surface reaction CH3CH2OH_ads → CH2CH2OH_ads + H_ads on Ru(0001) with 2.0 × 10¹⁴ cm⁻² of preadsorbed CH2CHCHCH2, lateral cell area: 1.02 nm² by optB88-vdW//rev-vdW-DF2 (remark: the same calculation in rev-vdW-DF2 missed its lab check on clean surfaces' barriers; any barrier to entering the layer is left out) -> apparent activation barrier, referenced to the gas-phase reactant 0.15 eV
protonolysis reaction MoOCl4(g) + PH3(g) → MoO(PH2)Cl3(g) + HCl(g) by CCSD(T)//ωB97X-D3(BJ) (remark: the same calculation in ωB97M-V missed its lab check on activation energies; its basis overbinds saddles with such heavy atoms, so the barrier is probably too low) -> ΔH‡ (298 K, singlet path, vs. separated reactants) 56.6 kJ/mol